Calculated properties

PBEsol gives a (1 0 1)-oriented surface of tetragonal W₅Ir₄Ni (P4/mmm) (10.8 Å film) a WF of 4.6 eV.
optB88-vdW gives hexagonal BaCuSi (P6̄m2) an average DOS within approximately ±0.4 eV of the Fermi level of 0.741 states/eV per atom.
PBEsol gives tetragonal In₆AsSb₅ (P4mm) a length of lattice vector a of 5.668 Å and a unit cell dimension c of 9.732 Å.
PBEsol predicts that the (100) surface of Sn4GeTe5 (I4) (9.8 Å film) has an ionization potential (IP) of 4.4 eV.
mTASK gives monoclinic CrPS₃Te (C2/m) a harmonic average of the effective mass of holes over crystal directions of 0.917 mₑ and a largest atomic spin magnetic moment of 3.455 Bohr magnetons.
EAM (force field) predicts that rhombohedral Ag₂Cu₃ (R3̄m) has a volume of 14 Å^3/atom.
PBEsol gives a neutral H interstitial in Na3Ca3AlSb4 (P63mc) (44-atom cell) (remark: doubtful) a total magnetic moment per cell of 0.449 Bohr magnetons and a largest atomic spin magnetic moment of 0.020 Bohr magnetons.
rev-vdW-DF2 predicts that a 2D sheet of monoclinic SnMoSe₃Te (Pm) (2 layers) has an average DOS within approximately ±0.2 eV of the Fermi level of 0.442 states/eV per atom.
r2SCAN predicts that a (1 1 0)-oriented surface of tetragonal HfTiCu (P4/nmm) (8.6 Å film) has a specific surface energy of 2.1 J m-2.
HSE06 gives cubic Co₃Al (Fm3̄m) (remark: doubtful: the cells may be in different spin or electronic states, so their differences needn't come from the stated change) a total magnetic moment per atom of 1.3 μB/atom.
r2SCAN+SOC predicts that the point defect Li(Ag) (site 1 of 2) in monoclinic Pt₅Ag₃ (C2/m) (1 in 9) has an average DOS within approximately ±0.4 eV of the Fermi level of 0.790 states/eV per atom.
HSE06 gives a (100) thin film of WAgCu (about 11 Å thick, with Au for the outermost Ag) an average DOS within approximately ±0.2 eV of the Fermi level of 0.430 states/eV per atom.
HISS predicts that a (112̄0)-oriented surface of rhombohedral FeIr₂Pd (R3m) (5.4 Å film) has an average DOS within approximately ±0.2 eV of the Fermi level of 0.364 states/eV per atom, a near-EF spin polarization of 25.36 % and a largest atomic spin magnetic moment of 3.557 Bohr magnetons.
PBEsol gives monoclinic TaNb₂MoW₂ (C2/m) an average DOS within approximately ±0.4 eV of the Fermi level of 0.701 states/eV per atom and a mixing enthalpy with respect to P2/m TaNb₂Mo₃ and P2/m TaNb₂W₃ of -1.670 meV per atom.
HSE06 predicts that the point defect N(S) (site 6 of 7) in monoclinic Ta₃WS₇Se (Cm) (1 in 21) (remark: doubtful: it includes the strain energy of another functional's geometry) has a substitution energy of 1.3 eV.
WC predicts that Pb substituting for Bi (site 2 of 2) in BaBiO3 (P-1) (1 in 6) has an average DOS within approximately ±0.4 eV of the Fermi level of 0.134 states/eV per atom.
PBEsol predicts that a (0 1 0)-oriented surface of orthorhombic SrInSn₄ (Immm) (10.5 Å film) has a specific surface energy of 0.7 J m-2.
HSE12s predicts that a (101̄0)-oriented surface of rhombohedral NiRhF₆ (R3̄) (4.3 Å film) has a largest atomic spin magnetic moment of 1.830 Bohr magnetons.
HSE06 gives orthorhombic NaCuZrTe₃ (Pnma) a calculated minimum vertical band gap of 0.655 eV.
r2SCAN predicts that a (1 1 0)-oriented surface of tetragonal BaSr₂Zn (P4/mmm) (8.4 Å film) has a WF of 2.5 eV.
HSE06 gives the (010) surface of Ba2ThCu2S5 (C2/m) (8.1 Å film) an ionization potential (IP) of 4.7 eV.
HSE06 gives the (10-10) surface of LaRhGa (P-62m) (18.4 Å film) (remark: doubtful: it includes the strain energy of another functional's geometry) a specific surface energy of 1.1 J m-2.
HSE06 gives rhombohedral MgZn₅Sc₃As₆ (R3) a calculated band gap of 0.0 eV.
LDA gives Rb substituting for Sr in tetragonal SrHfO3 (I4/mcm) (1 in 8) (remark: doubtful) a total magnetic moment per cell of 0.024 Bohr magnetons and a largest atomic spin magnetic moment of 0.002 Bohr magnetons.
HSE06 gives cubic TiMoCoAl (F4̄3m) (remark: doubtful) a Voigt–Reuss–Hill shear modulus of 35.06 GPa, a Young's modulus (Voigt–Reuss–Hill average) of 98.41 GPa, a single-crystal elastic constant C11 of 204.7 GPa, a single-crystal elastic constant C12 of 152.7 GPa, a single-crystal elastic constant C44 of 42.84 GPa and a Poisson's ratio from the Hill-averaged bulk and shear moduli of 0.404.
PBEsol predicts that a (1 1 0)-oriented surface of chalcopyrite CdSiP₂ (14.0 Å film) has a calculated minimum vertical band gap of 1.148 eV. Experimentally, bulk CdSiP2 (chalcopyrite, I-42d) has a smallest direct gap of 2.71 eV (90 K, thermoreflectance).
LAK gives tetragonal MgSO₄ (I4₁/amd) (remark: doubtful: it includes the strain energy of another functional's geometry) a ΔEf of -2.1 eV/atom. Experimentally, MgSO4 (orthorhombic) has a formation enthalpy of -2.2195 eV/atom (298 K).
PBEsol gives a (0 1 0)-oriented surface of monoclinic ordered AgTe₁.₅S₀.₅ (Cc) (12.0 Å film) a specific surface energy of 0.4 J m-2.
PBEsol+D3(BJ) gives the point defect V(Al)⁰ (site 5 of 5) in triclinic Ga₂Al₅P₄As₃ (P1) (28-atom cell) (remark: doubtful: the moment doesn't fit the electron count, so bands are partly filled on this k-mesh) a total magnetic moment per cell of 0.666 Bohr magnetons and a largest atomic spin magnetic moment of 0.077 Bohr magnetons.
v2-sregTM gives the point defect Al(Pt) (11-fold site) in β-Pt₂Si (16.7% Al) an average DOS within approximately ±0.4 eV of the Fermi level of 0.230 states/eV per atom.
HSE06 predicts that the point defect Ti(Au)⁰ in orthorhombic Ti₃AuC (Cmcm) (30-atom cell, from the pure elements) (remark: doubtful: it includes the strain energy of another functional's geometry) has an E_form of 1.9 eV.
HSE06+D3(BJ) predicts that the point defect I(Te) (next to 3 Sb) in trigonal BiSb₂Te₃ (P3̄m1) (1 in 18) has a calculated highest occupied to lowest unoccupied eigenvalue gap of 0.000 eV.